DFT results

Formula; Space group; System; Functional; Remark; Result
BiWSbO6; C2; hole carriers; r2SCAN + SOC; -; "Seebeck coefficient at 600 K and a carrier concentration of 1e+18 cm⁻³ 728 μV K⁻¹; Seebeck coefficient at 600 K and a carrier concentration of 1e+19 cm⁻³ 530 μV K⁻¹; Seebeck coefficient at 600 K and a carrier concentration of 1e+20 cm⁻³ 332 μV K⁻¹; Seebeck coefficient at 600 K and a carrier concentration of 1e+21 cm⁻³ 139 μV K⁻¹"
HfTi2Pd4Sb4; I-42m; -; r2SCAN + SOC; The undoped crystal's own electrons and holes change the coefficient by 10 μV/K or more up to 10¹⁸ per cm³ at 600 K and up to 10¹⁹ at 900 K, and the second set's often at heavier doping and lower temperature too. Those values hang on the gap, and on giving electrons and holes the same relaxation time; "undoped electrical conductivity over relaxation time at 600 K 0.011 ×10¹⁸ per Ω m s; undoped electrical conductivity over relaxation time at 900 K 0.21 ×10¹⁸ per Ω m s"
BaMn2O3; Immm; T = 600 K; r2SCAN+U; -; "median mean free path of heat carriers 8.5 nm; median heat-carrier speed 2.8 km s⁻¹; median heat-carrier lifetime 3.1 ps"
orthorhombic ZnGeN2; Pna21; holes; r2SCAN + SOC; -; "Seebeck coefficient at 900 K and a carrier concentration of 1e+18 cm⁻³ 770 μV K⁻¹; Seebeck coefficient at 900 K and a carrier concentration of 1e+19 cm⁻³ 571 μV K⁻¹; Seebeck coefficient at 900 K and a carrier concentration of 1e+20 cm⁻³ 375 μV K⁻¹; Seebeck coefficient at 900 K and a carrier concentration of 1e+21 cm⁻³ 191 μV K⁻¹"